Simulation summary

Crystal  Case  Functional  Remark  Result
gas-phase reaction CoCl2(NHMe2) → CoCl2 + HNMe2  -  a collision-limit estimate on CCSD(T)//PBE0-D3(BJ)  not checked against measurements  log10(k∞,max/s⁻¹) at 200 °C 2.3; log10(k∞,max/s⁻¹) at 300 °C 4.9; log10(k∞,max/s⁻¹) at 400 °C 6.8
a free-standing (010) film of 6 cation layers cut from antipolar orthorhombic (Pbca) ZrO2  indexed on a 10.1 × 5.3 × 5.1 Å cell, with 2 × (O replaced by 2 F) on each face per 51 Å² cell  PBEsol on r2SCAN+rVV10 geometries  not checked against measurements  surface energy (mean of both faces, relative to the crystal and free HF and H2O at 0 K) -0.05 J m⁻²; energy with respect to the bulk monoclinic (P21/c) phase and isolated HF and H2O molecules at 0 K 27.4 meV per cation; bulk energy of the parent phase with respect to monoclinic P21/c bulk 41.0 meV per cation; reaction energy relative to the bare film per O replaced by 2 F, consuming HF and releasing H2O (negative if favorable) -2.599 eV; absolute vacuum-level difference between the two surfaces 0.00 eV
aqueous [VF4(H2O)2]⁻  octahedral, triplet  B3LYP-D4/C-PCM with no outer waters  -  shortest V–F bond distance 1.896 Å; maximum bond length r_max(V–F) 1.902 Å; distance between vanadium and the coordinated water oxygen 2.209 Å
Mo(321) with adsorbed MoI3  -  optB88-vdW//rev-vdW-DF2  the same calculation in rev-vdW-DF2 missed its lab check on binding energies; a bond is so stretched that an adsorbate may be little more than its pieces; some starts fell apart, so it may be short-lived  adsorption Gibbs free energy ΔG_ads(T, p) at T = 200 °C and p = 10 Pa, harmonic approximation -6.65 eV; adsorption Gibbs free energy ΔG_ads(T, p) at T = 300 °C and p = 10 Pa, harmonic approximation -6.36 eV; adsorption Gibbs free energy ΔG_ads(T, p) at T = 400 °C and p = 10 Pa, harmonic approximation -6.07 eV
a Ge dangling bond (backed by three O) with added H near the interface of nitrided GeO2 on Ge(001)  5.1 Å into the amorphous GeO2 from interface 1  r2SCAN  one site in one model; a lower structure may be missing; not checked against measurements  binding energy (positive if bound) relative to interstitial H 5.1 Å into the amorphous GeO2 (Fermi level at the CBM of Ge) 1.21 eV
single Al atom on suspended pristine single-layer 1H-WSe2, 4% biaxial tension applied  at the lowest-energy site  r2SCAN+rVV10  -  perpendicular distance from the mid-plane of the sheet 0.00 Å; net atomic charge of Al from Bader analysis 1.97 e; local magnetic moment on the Al atom from Hirshfeld partitioning 0.01 μB; net spin moment 1 μB; shortest Al–Se distance d_min 2.38 Å; shortest Al–W distance d_min 2.49 Å
gas-phase reaction MoEt5 → MoHEt4 + C2H4  -  transition-state theory on ωB97M-V//PBE0-D3(BJ)  not checked against measurements  lg(k∞/s⁻¹) at T = 200 °C 2.6; lg(k∞/s⁻¹) at T = 300 °C 4.5; lg(k∞/s⁻¹) at T = 400 °C 5.8
amorphous InGaZnO4 (cooled at 3 K/ps)  Ga atom (bonded to 4 O; 3.39 Å from the defect) at an O vacancy (charge +2; the missing O was bonded to 2 In, 1 Ga and 1 Zn; nearest metals In at 2.4 Å, In at 2.5 Å, Zn at 2.5 Å, Ga at 2.9 Å and Ga at 3.4 Å)  r2SCAN  such values missed their lab check; a learned potential made the glass  ⁷¹Ga quadrupole coupling constant (C_Q) 15.6 MHz; asymmetry parameter η of the electric field gradient tensor 0.80